| crystal | functional | remark | Eth (thermochemical, 0 K) [eV] |
|---|---|---|---|
| the gas-phase dissociative electron attachment e⁻ + Si(iPr)Cl2 → SiCl2⁻ + iPr | r2SCAN-D4//ωB97X-D3(BJ) | not checked against measurements | 0.45 |